First-principles data

Formula	Functional	Result
Ge diffusion via the O–Si⁴⁺–O path around site 4 (∠Si–O–Si = 128° and 177°) in Si(110)/SiO2 interface model A at a strain of -5.0%	PET-MAD (a learned potential)	formation energy with respect to the atom in crystalline silicon 4.12 eV; E_final − E_initial for the jump 0.324 eV
Al diffusion along Si⁴⁺–O–Si⁴⁺ in a-SiO2 (model B, crossing 27, ∠Si–O–Si = 137°)	PET-MAD (a learned potential)	E_final − E_initial for the jump -0.139 eV; migration energy 1.25 eV
Se-on-Si defect in atomic layer 2 (site 1, next to 4 Si atoms) of the Si/amorphous Co0.50Si0.50 junction, sample 2	r2SCAN (our DFT code, on VASP's structure)	E_seg (bulk → site) -1.49 eV; change in electron barrier height (ΔΦB,n) -0.589 eV
interfacial B diffusing along the Se-Si(IV)-O pathway at SiO2/Si(111) with Se in place of one O (model D, around site no. 27, θ(Si-O-Si) = 148° and 131°)	HSE06	formation energy with respect to the atom in crystalline silicon 2.58 eV; E_final − E_initial for the jump -0.387 eV; migration energy 0.0936 eV
Σ11(113) grain boundary in iridium with phosphorus replacing the host atom at the most spacious site	LDA (SIESTA, on a learned potential's structure, single-ζ)	area-specific resistance (ASR) 1.166 fΩ m²
O2 on Al(111) with 1/2 ML O*	PET-MAD (a learned potential)	O2 dissociation barrier 0.00 eV; dissociative chemisorption energy ΔE_diss of O2 -12.1 eV
insertion reaction of Al(CH3) with the H3C–SiH3 σ bond	CCSD(T) (PySCF, jul-cc-pV(D+d)Z)	insertion barrier height 148.20 kJ mol⁻¹; E(products) − E(reactants) -95.54 kJ mol⁻¹; S–T splitting of the inserting fragment 198.09 kJ mol⁻¹
Si hopping along Si²⁺-O-Si⁴⁺ at a Si(001)/SiO2 interface, model A (across 19: Si-O-Si 144°)	HSE06	formation energy with respect to the atom in crystalline silicon 4.25 eV; E_final − E_initial for the jump -0.116 eV; migration energy 0.867 eV
ruthenium (0001) surface with adsorbed O from an O2 exposure of 1000 × 10⁻⁶ Torr·s at 400 K	PET-MAD (a learned potential)	differential O adsorption energy at the final coverage -2.10 eV; ⟨E_ads(O)⟩ -3.10 eV
In_Si defect with 1 Ti and 4 Si in its coordination shell at site 1 in plane 1 of the Si/a-Ti0.50Si0.50 junction (wide sample 2)	PET-MAD (a learned potential, unrelaxed)	E_seg (bulk → site) -0.323 eV
P hopping along Si³⁺-O-Ge(for Si⁴⁺) at a rough Si(001)/SiO2 interface (across 28: Si-O-Si 163°)	HSE06	formation energy with respect to the atom in crystalline silicon 3.85 eV; E_final − E_initial for the jump -0.981 eV
substitutional Sb on Ge site 4 in atomic layer 3, with 4 Si as nearest neighbours, at an amorphous Ni0.50(Si,Ge)0.50 contact to Si0.5Ge0.5 (sample 2)	PET-MAD (a learned potential, unrelaxed)	E_seg (bulk → site) -0.29 eV